Calculated properties

Task: estimate the DFT (r2SCAN) result for Ti$_2$ZrC$_2$ (No. 166).
Answer: formation energy from the elements -0.80 eV atom⁻¹

Task: estimate the DFT-PBEsol result for TiMgN$_2$ (No. 166).
Answer: formation energy from the elements -1.45 eV atom⁻¹

Q: What does HSE06+D3 give for SrPb3S4 (R-3m)?
A: The formation energy from the elements is -1.06 eV atom⁻¹.

Q: What does r2SCAN+rVV10 give for AuAg$_2$Br$_6$ (No. 2)?
A: The formation energy from the elements is -0.24 eV atom⁻¹.